Simulation summary

formula & symmetry & system & functional & remark & result \\
\hline
clean (100) surface of MgO following HBr adsorption to a coverage of 11.4 molecules/nm² & - & removal of one surface atom as MgBr2(g), 1.41 nm² cell & HSE06//r2SCAN+rVV10 & not checked against measurements; a rebuilt layer, which a real surface needn't reach; an upper bound & removal energy at the easiest site found, with any ligands taken from the surface 2.21 eV \\
a Ge dangling bond (backed by two Si and one Ge) near the interface of SiO2 on relaxed Si0.5Ge0.5(001) & - & 0.9 Å into the Si0.5Ge0.5 from interface 1 & HISS & one site in one model; the same calculation in HSE06 failed its lab check on Si and SiC & U_eff = E(q+1) + E(q−1) − 2E(q) at q = 0 0.91 eV \\
perovskite CaHfO3 & - & (110) film at 0% biaxial strain, space group P-1 & LDA & not checked against measurements & ΔE_strain relative to the unstrained structure 11.1 meV per formula unit; average in-plane stress (tensile positive) -0.4 GPa \\
gaseous BF(OH) & - & name: fluoro(hydroxo)boron & r2SCAN-D4//ωB97X-D3(BJ) & not checked against measurements & vertical ionization energy 9.45 eV; AIE 7.77 eV; vertical electron affinity (VEA) 0.25 eV; EA_adiab 0.54 eV; negative-ion vertical detachment energy 0.87 eV \\
gas-phase reaction MoOCl₄ + N₂H₄ → MoO(NH₂NH)Cl₃ + HCl & - & - & ωB97X-D3(BJ) & - & entropy of the singlet transition state relative to the separated reactants at 298 K and 1 bar -178.4 J/(mol K); vibrational zero-point component of Δ‡H on the singlet PES referenced to the separated reactants -5.3 kJ/mol \\
Ru (0001), bare & - & reaction HfCp(NMe2)3 → C11H22HfN3* + H* (by C-H scission; HfCp(NMe2)3 = (cyclopentadienyl)tris(dimethylamido)hafnium) at a full inhibitor layer of benzotriazole (bound by benzotriazole → C6H5N3*; 1.9 per nm²), less one molecule per cell,, 1.57 nm² cell, gas at 10 Pa & transition-state theory on rev-vdW-DF2//r2SCAN+rVV10 & not checked against measurements; a spectator ligand has slipped on or left its metal; with estimated vibrations & Arrhenius activation energy E_a with the adsorbed state as initial state, T = 250 °C 0.42 eV; log10 of the forward rate constant from the adsorbed state (s⁻¹) at 250 °C 9.0; decadic logarithm of the reverse reaction rate constant, k in s⁻¹, at 250 °C 5.7; log10 of the reactive sticking coefficient at 250 °C -2.5 \\
underdense amorphous InGaZnO₄ of density 5.53 g/cm³ & - & In atom (bonded to 6 O at 2.07 to 2.48 Å), defect-free, quenched sample 8 & LAK on r2SCAN geometries & such values missed their lab check, which had only other elements; a learned potential made the glass & QCC C_Q for In-115 -310 MHz \\
intermetallic Al₄Ca & I4/mmm, tetragonal & vacancies created by randomly removing Ca atoms, 6.0 per 100 lattice sites, or 30% of the Ca sites & LDA on PBEsol geometries & a cell changed shape, which a film might not allow & N(E_F) 0.30 states/(eV atom) \\